Simulation summary

Compound; Space group; Method; Result
Pa2BeB10; Pbam, no. 55; r2SCAN; "protactinium 6d density of states at the Fermi energy per eV per protactinium atom 0.32; protactinium 5f density of states at the Fermi energy per eV per protactinium atom 2.20; boron 2p density of states at the Fermi energy per eV per boron atom 0.091"
Pd8Ag2Bi; C2/m, no. 12; r2SCAN; "number of electrons in occupied 6p states per Bi atom 2.9; DOS-weighted average of E − EF over occupied Bi 6p states -4.57 eV"
LaPd6Te2; I4mm, no. 107; r2SCAN; "number of electrons in occupied 5d states per La atom 2.2; DOS-weighted average of E − EF over occupied La 5d states -3.04 eV; number of electrons in occupied 4f states per La atom 0.2; DOS-weighted average of E − EF over occupied La 4f states -2.68 eV; number of electrons in occupied 4d states per Pd atom 9.3; DOS-weighted average of E − EF over occupied Pd 4d states -2.92 eV"
Ag2InTe3; Cc, no. 9; r2SCAN+rVV10; average volume per atom 32.3 Å³/atom
Zr3RhPdAuZn3; P-6, no. 174; r2SCAN; "unscreened plasma frequency 3.13 eV; rms Fermi velocity ⟨v_F²⟩^(1/2) 3.66 ×10⁵ m/s; product of electrical resistivity ρ and carrier mean free path λ 19.6 ×10⁻¹⁶ Ω m²; smallest principal plasma frequency 2.31 eV; largest intraband plasma frequency 4.33 eV; ρλ product along the best axis 10.9 ×10⁻¹⁶ Ω m²"
ZrFe4Cu; F-43m; r2SCAN; "dNN(Fe–Fe) 2.42 Å; dNN(Zr–Fe) 2.85 Å; dNN(Fe–Cu) 2.86 Å"
Sc3SnN; Pm-3m, no. 221; r2SCAN; "unscreened Drude plasma energy 3.71 eV; first (lowest) plasmon energy 14.83 eV; localised surface plasmon Q factor (−ε1/ε2) for 633 nm light 0.02; total solar absorptance of an opaque surface 53 %; daylight transmittance of a 10 nm film 46 %; absorptive part ε2 of the interband dielectric function averaged from 800 to 2500 nm 18"
ZnGa5Al; P4/mmm, no. 123; r2SCAN; "hyperbolic bandwidth 0.00 eV; absorptive part ε2 of the interband dielectric function averaged from 800 to 2500 nm 80"
Hf4CuAg; P4/mmm, no. 123; r2SCAN; "optical dielectric constant (real part, 633 nm) 2.7; absorptive part ε2 of the complex permittivity for 633 nm light 19"
RbGaZrBr6; P-31c, no. 163; HSE06; calculated bandgap 2.92 eV
Rb3Tl2AgBr6; C2/m, no. 12; r2SCAN+rVV10; ΔHf -1.34 eV atom⁻¹
NaPaP2; R-3m, no. 166; r2SCAN; "hole effective mass mh* in the (001) plane 1.0 mₑ; mh* (∥ c) 1.6 mₑ"